## orthorhombic InMgBr₃ [Pnma]
r2SCAN+rVV10 results
net spin moment: 0.0 Bohr magnetons per atom

## orthorhombic HfCa₂O₄ [Pbca]
r²SCAN results
net spin moment: 0.0 Bohr magnetons per atom

## In2AsTe [P4/mmm]
r²SCAN results
net spin moment: 0.0 Bohr magnetons per atom

## orthorhombic InCd₂AgS₄ [Pmn2₁]
r2SCAN+rVV10 results
net spin moment: 0.0 Bohr magnetons per atom

## orthorhombic RhHoO₃
r²SCAN results
remark: 4f moments left out
net spin moment: 0.0 Bohr magnetons per atom

## monoclinic SnO₅S [C2/c]
r2SCAN+rVV10 results
net spin moment: 0.0 Bohr magnetons per atom

## hexagonal PtBa [P6₃/mmc]
PBEsol results
net spin moment: 0.0 Bohr magnetons per atom

## Y3ScO6 [Ia-3]
r2SCAN+rVV10 results
net spin moment: 0.0 Bohr magnetons per atom

## hexagonal Pb₃Mg₆Ba₂ [P6̄2m]
r²SCAN results
net spin moment: 0.0 Bohr magnetons per atom

## monoclinic Pd₆La₂Sb [C2/m]
r²SCAN results
net spin moment: 0.0 Bohr magnetons per atom

## thortveitite-type V₂Cd₂O₇
r2SCANh results
net spin moment: 0.0 Bohr magnetons per atom

## hexagonal Pb₃CuHf₅ [P6₃/mcm]
r²SCAN results
net spin moment: 0.0 Bohr magnetons per atom